Computed values

Ru at the Σ3 (111)[1-10] symmetric tilt grain boundary in bcc W, occupying W lattice sites, 5.75 solutes per nm²; PBEsol + Landauer transport (remark: the same calculation in r2SCAN missed its lab check on pure metals' clean boundaries; may not be converged); change in specific resistance relative to the clean grain boundary: 0.64 fΩ m²; RA product: 2.05 fΩ m²; mean electron reflectance: 65.5 %; area-normalized Landauer conductance: 0.3203 ×10¹⁵ S/m²
W at the Σ9 (114)[1-10] symmetric tilt boundary in face-centred cubic Ir, occupying Ir lattice sites, 0.8 solutes per nm²; r2SCAN + Landauer transport (remark: this method missed its lab check on pure metals' clean boundaries; a lower structure may exist; may not be converged); change in specific resistance relative to the clean grain boundary: 0.047 fΩ m²; RA product: 0.597 fΩ m²; mean electron reflectance: 54.9 %; area-normalized Landauer conductance: 0.9207 ×10¹⁵ S/m²